Task: estimate the hybrid DFT (HSE06) result for TaTi3FeO10 [Imma].
Answer: theoretical bandgap energy 1.63 eV

Task: estimate the DFT (r2SCAN) result for Al3BaLiN4 [P-1].
Answer: theoretical bandgap energy 2.97 eV

Task: estimate the hybrid DFT (HSE06) result for ScAgS2 [I-42d].
Answer: theoretical bandgap energy 2.80 eV

Q: What does DFT (r2SCAN) give for InPtFe6N [I-4m2]?
A: The theoretical bandgap energy is 0.00 eV.

Q: What does DD-r2SCANH with spin-orbit coupling give for Ca2MgMoO6 [P21/c]?
A: The theoretical bandgap energy is 4.69 eV.

Task: estimate the hybrid DFT (HSE06) result for CsC5 [C2/m].
Answer: theoretical bandgap energy 0.00 eV

Q: What does DFT (r2SCAN) give for Ac3O4 [P-3m1]?
A: The theoretical bandgap energy is 0.00 eV.

Task: estimate the hybrid DFT (HSE06) result for ZrBe4N4 [C2/c].
Answer: theoretical bandgap energy 3.09 eV